{"compound": "oxygen vacancy with incorporated hydrogen near the interface between amorphous HfO2 and the amorphous SiO2 beneath it", "system": "2.0 Å into the a-HfO2 from interface 1", "method": "HISS", "remark": "one site in one model; a metastable level in HSE06; includes a wider rearrangement of the stack; the same calculation in HSE06 missed its lab check", "transition level above valence band of amorphous HfO2 (0/-1) [eV]": 4.98}
{"compound": "oxygen vacancy with incorporated hydrogen near the interface between amorphous HfO2 and the amorphous Al2O3 beneath it", "system": "0.1 Å into the a-Al2O3 from interface 1", "method": "HSE06 hybrid DFT", "remark": "one site in one model; a metastable level; the passivant doesn't stay bonded at the defect; this method missed its lab check", "transition level above valence band of amorphous HfO2 (+2/+1) [eV]": 2.09}